First-principles data

Task: estimate the r2SCAN result for BaCuIn2Sn (I4mm).
Answer: number of 5p electrons per indium atom in filled states 2.2, occupied In 5p band centre relative to E_F -2.93 eV, number of 5s electrons per tin atom in filled states 1.5, occupied Sn 5s band centre relative to E_F -7.21 eV, number of 5p electrons per tin atom in filled states 3.2 and occupied Sn 5p band centre relative to E_F -2.37 eV

Q: What does r2SCAN+rVV10 give for USb (R-3m)?
A: The magnetization is 0.55 T and the P(E_F) is 41 %.

Task: estimate the r2SCAN result for Ca2LaPd9 (R-3m).
Answer: color coordinate L* 80, a* value 0.00, CIELAB b* 2 and colour coordinate C* (CIELAB) 2

Q: What does r2SCAN give for Pt₆Cu₂Al (P4₂/mnm)?
A: The density of states at the Fermi level is 0.50 per eV per atom.

Q: What does r2SCAN give for Sr₂MgPd₄Zn₃ (P-4m2)?
A: The worst-axis ρ_0λ is 22.2 ×10⁻¹⁶ Ω m².

Q: What does r2SCAN+rVV10 give for C8H12N2O3 (P-1)?
A: The ratio of bulk modulus to shear modulus is 3.03, the P-wave velocity V_P is 3.73 km s⁻¹, the shear sound velocity is 1.79 km s⁻¹, the average sound speed v_avg is 2.01 km s⁻¹, the T_D is 294 K and the theoretical minimum κ_L is 0.98 W/(m·K).

Task: estimate the r2SCAN result for Sr₃CaSn₄O₁₂ (Pm).
Answer: elastic stiffness constant C44 96.3 GPa, elastic stiffness constant C55 85.3 GPa, elastic stiffness constant C66 86.4 GPa, elastic stiffness constant C15 2.0 GPa, elastic stiffness constant C25 2.1 GPa and elastic stiffness constant C35 2.4 GPa

Q: What does r2SCAN+rVV10 give for NaScSn₂F₈ (P-1)?
A: The density of states effective mass for electrons is 0.90 m0, the effective density of states at the conduction band edge at 300 K is 2.1e+19 per cm³, the CB1–CB2 separation is 0.60 eV, the hole eff. mass is 3.1 m0, the hole density-of-states effective mass is 4.6 m0 and the 300 K effective density of valence-band states N_V is 2.5e+20 per cm³.

Task: estimate the r2SCAN result for Co₃RuIr₄ (P4/mmm).
Answer: ħω_p (intraband, unscreened) 6.12 eV, minimum Drude plasma frequency over polarization directions 4.37 eV, plasmonic figure of merit −ε′/ε″ at 633 nm 0.61, opaque-surface solar absorptance α_sol 23 %, daylight transmittance of a 10 nm film 9 % and width of the hyperbolic frequency range 0.00 eV

Task: estimate the HSE06 result for Cs₂KV₃F₁₂ (P-1).
Answer: calculated E_gap 3.33 eV

Task: estimate the r2SCAN result for MgPd₂Sn (P4/mmm).
Answer: bulk modulus B 124 GPa

Task: estimate the HSE06 result for Mn₅V₄O₁₂ (C2/c).
Answer: calculated E_gap 1.95 eV

Task: estimate the r2SCAN result for Ca₆TaO₈ (Fm-3m).
Answer: plasma frequency 2.08 eV, square root of the mean-square Fermi velocity 2.73 ×10⁵ m/s, λ × ρ_0 32.2 ×10⁻¹⁶ Ω m² and charge-current spin polarization P_j 12 %

Q: What does r2SCAN with spin–orbit coupling give for AgP₂ (P2₁/c)?
A: The valence-band spin splitting is 0.00 meV, the valence-band spin-splitting coefficient α is 0.00 eV Å, the CB spin splitting is 0.00 meV and the CB spin-splitting coefficient α is 0.00 eV Å.

Q: What does r2SCAN give for Sr₂Rh₃IrGa₄ (P-4m2)?
A: The mean atoms-in-molecules (AIM) basin volume for Sr is 17.6 Å3, the mean atoms-in-molecules (AIM) basin volume for Rh is 22.9 Å3, the mean atoms-in-molecules (AIM) basin volume for Ir is 23.7 Å3 and the mean atoms-in-molecules (AIM) basin volume for Ga is 15.6 Å3.

Q: What does r2SCAN give for Co₄Rh₅ (I4/mmm)?
A: The ħω_p (intraband, unscreened) is 5.73 eV, the minimum Drude plasma frequency over polarization directions is 5.46 eV, the position of the lowest plasmon resonance is 9.04 eV, the plasmonic figure of merit −ε′/ε″ at 633 nm is 0.73, the opaque-surface solar absorptance α_sol is 25 % and the daylight transmittance of a 10 nm film is 15 %.

Q: What does r2SCAN give for CsRbBeF₄ (P2₁/m)?
A: The elastic stiffness constant C46 is -2.4 GPa.

Q: What does r2SCAN give for Ti₂Pd₉Bi (P4/mmm)?
A: The mean atoms-in-molecules (AIM) basin volume for Ti is 9.6 Å3, the mean atoms-in-molecules (AIM) basin volume for Pd is 16.5 Å3 and the mean atoms-in-molecules (AIM) basin volume for Bi is 19.0 Å3.

Q: What does r2SCAN give for CoAuGe₂ (R-3m)?
A: The calculated E_gap is 0.00 eV.

Q: What does r2SCAN give for Ca₂TiPt₇P₃ (I-4m2)?
A: The Re ε_r at 633 nm wavelength is 2.8 and the Im(ε) at 633 nm is 22.

Task: estimate the r2SCAN result for In₂GaSn₂ (C2/m).
Answer: width of the hyperbolic frequency range 0.00 eV and mean interband ε″ (800–2500 nm) 87

Q: What does r2SCAN+rVV10 give for ordered LaI₂.₅Cl₀.₅ (Pm)?
A: The calculated minimum vertical gap between the valence and conduction bands is 2.64 eV and the calculated electronic band gap E_g with SOC included is 2.38 eV.

Q: What does r2SCAN give for Ni₆GaSn (P4/mmm)?
A: The worst-axis ρ_0λ is 41.0 ×10⁻¹⁶ Ω m².

Q: What does r2SCAN+U give for Ba₂VO₃F (Pmmn)?
A: The E_above_hull is 5 meV/atom and the crystallographic density D_x is 5.86 g/cm³.

Task: estimate the r2SCAN result for Nb₁₃V₃ (Amm2).
Answer: E_f 0.02 eV per atom

Q: What does r2SCAN give for HfNb (Imma)?
A: The Nb quadrupolar coupling constant C_Q (absolute value) is 33.3 MHz and the position of the highest-frequency peak in the niobium NQR spectrum is 5.54 MHz.

Task: estimate the r2SCAN+rVV10 result for NaReBr₆ (C2/m).
Answer: density of states at the Fermi level 0.46 per eV per atom

Q: What does r2SCAN+rVV10 give for Na₃Eu₃Bi₂Sb (P-62m)?
A: The magnitude of the Eu spin magnetic moment with spin-orbit coupling is 6.94 Bohr magnetons.

Task: estimate the r2SCAN result for NiPt (P2/m).
Answer: relative change in magnetic moment per unit volumetric strain, (dM/M)/(dV/V) 0.74 and incompressibility K 219 GPa

Task: estimate the r2SCAN result for YPt7 (Fm-3m).
Answer: electric field gradient V_zz at Y 0.00 ×10²¹ V/m²

Q: What does r2SCAN give for SrCaRu2Si2 (P4mm)?
A: The Ca quadrupolar coupling constant C_Q (absolute value) is 0.548 MHz, the position of the highest-frequency peak in the calcium NQR spectrum is 0.117 MHz, the electric field gradient V_zz at Ru is 9.58 ×10²¹ V/m², the asymmetry parameter of the electric field gradient at Ru is 0.02, the Ru quadrupolar coupling constant C_Q (absolute value) is 107 MHz and the position of the highest-frequency peak in the ruthenium NQR spectrum is 32.0 MHz.

Task: estimate the r2SCAN+rVV10 result for C₁₄H₁₄Cu₂I₂N₄ (P-1).
Answer: elastic stiffness constant C11 23.6 GPa, elastic stiffness constant C12 10.2 GPa, elastic stiffness constant C13 14.3 GPa, elastic stiffness constant C22 25.2 GPa, elastic stiffness constant C23 8.3 GPa and elastic stiffness constant C33 40.1 GPa